Calculated properties

r2SCAN+rVV10 predicts that an Ta-terminated TaN(111) / HfO2 (001) (monoclinic, space group P21/c) / Ta-terminated TaN(111) capacitor with shorted electrodes (8 cation planes thick, clamped to the polar phase's lattice, twofold axis a along the polar phase's long axis, rock-salt TaN strained to fit the film, abrupt single-domain model, at the wider of its two interfaces) (remark: not checked against measurements; the film reconstructed here) has a 2D density of O(film)···Ta(electrode) close contacts of 19.1 per nm², a shortest O(film)–Ta(electrode) distance of 2.07 angstrom, an interatomic distance averaged over O(film)···Ta(electrode) contacts of 2.22 angstrom, a 2D density of Hf(film)···Ta(electrode) close contacts of 29.3 per nm², a shortest Hf(film)–Ta(electrode) distance of 2.80 angstrom and an interatomic distance averaged over Hf(film)···Ta(electrode) contacts of 3.33 angstrom.